Computed values

formula  symmetry  case  functional  remark  result
the second intermediate in the aqueous cleavage of the Si-Ge bond of Si(OH)2F-GeH3 (a cluster model of SiGe) by F⁻  -  3 further explicit waters, etchant at 1 mol/L, associative path; at this point: with the bond broken and a new group on the center  B3LYP-D4/C-PCM  -  Si-Ge bond distance (bond to the leaving group) 4.224 Å
H_i in a-Sn-Zn-O (Sn:Zn = 1:2)  -  mean across samples, EF at CBM, reservoir ½H2  r2SCAN meta-GGA  a learned potential made the glass; not checked against measurements  E_f at the most stable site (q = +1) -1.23 eV; minimum E_form over sites (q = -1, non-hydride structures omitted at q = -1) 0.62 eV
intermetallic AuSn  P6_3/mmc  NiAs-type phase, under pure shear stress on (10-10) along [-12-10]  r2SCAN meta-GGA  -  true stress in shear at 21% strain 2.77 GPa; true stress in shear at 24.5% strain 2.92 GPa; true stress in shear at 28% strain 3.11 GPa
ferroelectric o-phase (Pca21) HfO2 (001) layer between two grounded Mo (110) contacts  -  8 cation planes thick, bcc Mo strained to fit the film, abrupt single-domain model, polarization counted from cubic fluorite, with 1/2 H added for each outermost cation at its top interface, polarized toward the top interface  LDA on r2SCAN+rVV10 geometries  not checked against measurements; includes any change in the interface's reconstruction  change in total energy upon H addition to the stoichiometric interface, vs. H2 at 0 K, uncorrected -0.89 eV per H added
hydroxylated (101) face of α-cristobalite SiO2 with 4.9 OH nm⁻² present as single silanols  -  band of the bend of OH bonded to Hf (the lower in wavenumber of 2 such; one mode per cell) at the reacting site after the step O-Hf(NEtMe)(OH)2* + H2O → O-Hf(OH)3* + HNEtMe (earlier: Hf(NEtMe)4 binds at O-H and loses NEtMe as HNEtMe, then H2O replaces the grafted group's NEtMe with OH, releasing HNEtMe (twice)), 1.6 nm² supercell  r2SCAN+rVV10  the product may have lower forms; less sure, as it couples to atoms that were held  contribution of the assigned motion to the band 74 %
Ni substituting for Si at the coincidence interface of tetragonal WSi2(110) with Ti-terminated TiN(111)  -  one solute per 0.71 nm² of interface, lattice-matched at 4:9 surface cells with a 0.2° twist, mismatch strain of 1.2% and 0.4% taken up by TiN  DFT (PBEsol)  the same calculation in r2SCAN missed its lab check; an idealized interface, with no sites tried inside the TiN; the conductor would break within itself first  Rice-Wang ΔW_sep per solute, solute retained on the cleaved WSi2 surface (< 0 embrittling) -0.66 eV
titanium monosilicide  Pnma  point defect Ga_Si, element-rich limits at μi = μi(pure element) or where a vacancy formation energy reaches zero, other compounds neglected  optB86b-vdW on r2SCAN geometries  not checked against measurements  solution energy of Ga under Ti-rich conditions, relative to bulk Ga -0.97 eV; solution energy of Ga under Si-rich conditions, relative to bulk Ga 0.58 eV
CuCl(110)  -  reaction Cu(N2H4)2* + Cl* → Cu vacancy + CuCl(N2H4)2(g) at a top Cu atom (originally bonded to 3 Cl), surface unit cell of 1.60 nm²  r2SCAN+rVV10  not checked against measurements; the whole slab distorted, so it may not be the real surface  E_des of the etch product 2.67 eV
bilayer of BiTeI (I-Bi-Te from the bottom) on BiTeI (Te-Bi-I from the bottom) sliding from AbC AcB to AbC BaC stacking  -  registry given bottom first, anions in caps  DFT-LDA  the same calculation in r2SCAN+rVV10 missed its lab check  Frenkel–Kontorova width of a shear-type domain wall 2.90 nm
gaseous Ga(dmae)  -  name: (2-dimethylaminoethoxo)gallium  binary-encounter-Bethe (BEB) theory on Hartree-Fock orbitals with an ωB97M-V threshold  this method missed its lab check  peak electron-impact TICS 16.7 Å²
La- and Ta-codoped o-HfO2 (Pca2₁), La at 6.25% and Ta at 6.25% of the cation sublattice  -  (001) layer under equibiaxial strain of -2%, one Hf28La2Ta2O64 special quasi-random cell, domain-wall-free switching through Pbcm with oxygen displaced across the cation layers  DFT (PBEsol)  not checked against measurements  polarization reversal barrier 135.3 meV per formula unit; energy difference between the reversed and initial states at fixed dopant positions 0.2 meV per formula unit; Ps along c (ΔP/2) 68.0 μC/cm²
ruthenium  P6_3/mmc  randomly placed Pd atoms on Ru sites, c = 12.0/100 per lattice site  r2SCAN on PBEsol geometries  -  electronic density of states at the Fermi energy, N(EF) 0.81 states/(eV atom)
an extra Sn atom in organosilicate glass (SiCOH) with one methyl group to three Si  -  charge 0, mean over cells' lowest sites  r2SCAN meta-GGA  the glass is a bond-switching model  Bader partial charge of tin 0.93 e; net spin moment 0.0 μB
gas-phase ligand exchange Sc(Me-amd)3 + BH3 → ScH(Me-amd)2 + BH2N(C(CH3)(NCH3))(CH3)  -  Me-amd: N,N'-dimethylacetamidinate  ωB97M-V//ωB97X-D3(BJ)  not checked against measurements; a lower saddle may exist  relative enthalpy ΔH of the singlet TS in step 1 of 2 at 298 K (separated reactants as zero) -11.0 kJ/mol
ceria (CeO2)  Fm-3m  vacancy of O, net spin 1 μB at charge +1 and 2 μB at charge 0  r2SCAN meta-GGA  such values missed their lab check  Franck–Condon shift dFC in charge state +1, from the geometry of charge state 0 0.20 eV; HR factor, q = +1, starting at the q = 0 geometry 3.1; 1D effective phonon energy ħΩ, charge +1, +1/0 CCD 50 meV; Franck–Condon shift dFC in charge state 0, from the geometry of charge state +1 0.20 eV; HR factor, q = 0, starting at the q = +1 geometry 3.0; 1D effective phonon energy ħΩ, charge 0, +1/0 CCD 41 meV
silicon  Fd-3m  interstitial Ca at the perfect 60° dislocation, Burgers vector 1/2⟨110⟩, line along ⟨110⟩, glide plane (111), core structure: glide set, with a 5/7 ring and its core atoms paired along the line, one defect per 15.4 Å of line  r2SCAN meta-GGA  -  shortest interatomic distance from Ca in the bulk crystal (charge state +2) 2.58 Å; Löwdin atomic charge on Ca in the bulk (q = +2) 1.78 e